Simulation summary

compound	symmetry	system	functional	remark	isotropic component of the ⁹¹Zr hyperfine tensor [MHz]
ordered Hf<sub>0.5</sub>Zr<sub>0.5</sub>O<sub>2</sub>	Pc	Sc<sub>Hf</sub> defect, polar orthorhombic phase, Hf and Zr in alternate (001) planes, charge 0, spin 1/2, about C1 symmetry, nucleus: Zr with 7 O at 2.02 to 2.27 Å, 2.27 Å from the atom with the most spin	PBEsol on HSE06 geometries	a lower, rearranged state exists; the isotropic part is numerically unsure by about 3 MHz; the isotropic part lacks core polarization	5.85